First-principles data

HSE06 run on K3BP2 (space group C2/c), (110) surface, 12.3 Å film finished: surface energy σ = 0.24 J/m²
SevenNet-0 (machine-learned potential) run on ordered Hg0.5Zn0.5Te (space group I-42d), (110) facet, 11.1 Å film finished: surface energy σ = 0.14 J/m²
optB88-vdW run on Ti4CuGa5 (space group P4/m), (110) facet, 13.1 Å film (remark: doubtful: it includes the strain energy of another functional's geometry) finished: surface energy σ = 2.04 J/m²
r2SCAN run on TiIrGe (space group Pnma), (010) facet, 3.9 Å film finished: surface energy σ = 1.79 J/m²
MACE-MPA-0 (machine-learned potential) run on ordered Ta0.5Nb0.5C (space group P4/nmm), (100) facet, 4.7 Å film finished: surface energy σ = 2.79 J/m²
optPBE-vdW run on CaNi2P4 (space group Fddd), (010) facet, 11.5 Å film (remark: doubtful: it includes the strain energy of another functional's geometry) finished: surface energy σ = 1.08 J/m²
HSE03 run on TaIr2 (space group I41/amd), (001) facet, 12.0 Å film (remark: doubtful: it includes the strain energy of another functional's geometry) finished: surface energy σ = 3.39 J/m²
r2SCAN run on V2Ru (space group Cmcm), (010) surface, 12.6 Å film finished: surface energy σ = 2.58 J/m²